Simulation summary

Calculations on AgSH (P41) with r2SCAN yield a volume per atom of 19.0 Å³ per atom.
Calculations on trigonal Pt9B (P-31m) with r2SCAN yield a shear modulus G of 32 GPa and a Young modulus of 92 GPa.
With r2SCAN linear response, we obtain for orthorhombic Mn2CoK2S4 (C222) (transition: Néel) a paramagnetic Curie temperature θ_p from linear-response theory of -907 K.
With r2SCAN, we obtain for tetragonal Tl8RhGd2 (P4/mmm) a formation energy of -0.24 eV/atom.
With r2SCANh, we obtain for tetragonal CuLi5Se3 (I-4m2) a computed energy band gap of 3.06 eV.
Calculations on tetragonal Ba3SiS5 (I4/mcm) with PBE yield a calculated density of 4.05 g/cc, a formation energy with respect to competing phases of 23 meV atom⁻¹ and an energy of cohesion of 4.57 eV/atom. In the lab, Ba3SiS5 (Pnma) shows a density of 4.04 g/cm³ (X-ray diffraction).
With r2SCAN, we obtain for cubic AlAg2Li (Fm-3m) a calculated density of 6.68 g/cc, an energy of cohesion of 2.95 eV/atom and a DOS(E_F) of 0.26 per eV per atom.
With HSE06, we obtain for CaTh2I6 (C2/m) a computed E_g^dir of 0.85 eV.
Calculations on tetragonal Cu2Ta3Si2 (I4/mmm) with PBE yield a computed energy band gap of 0.00 eV.
With PBE, we obtain for cubic Bi4Pt3La3 (I-43d) a computed energy band gap of 0.00 eV.
Calculations on orthorhombic TlNdSb2 (Pmmn) (no spin) with r2SCAN+rVV10 yield a formation energy of -0.67 eV/atom.
With r2SCAN0, we obtain for orthorhombic PrP3O9 (C222_1) (remark: 4f levels left out) a computed E_g^dir of 8.68 eV.
With r2SCAN, we obtain for triclinic Na6Si2O7 (P1) (no spin) a volume per atom of 12.8 Å³ per atom.
Calculations on rhombohedral AlInNi3Se2 (R-3m) with r2SCAN yield a computed energy band gap of 0.00 eV.
Calculations on BaIn2 (Imma) with PBEsol yield a calculated density of 6.52 g/cc and a DOS(E_F) of 0.21 per eV per atom.
Calculations on ScFeCo5P4 (Amm2) with r2SCAN yield a computed energy band gap of 0.00 eV.